DFT results

| formula | symmetry | method | remark | result |
|---|---|---|---|---|
| YZrP$_{2}$ | R$\bar{3}$m | SOGGA | - | average DOS within approximately ±0.2 eV of the Fermi level 0.389 states/eV per atom; avg. Fermi velocity v$_{F}$ 6.259 10⁵ m/s |
| CsCaMnCl6 | C2 | DFT (r2SCAN) | doubtful | electron band mass 5.76 mₑ |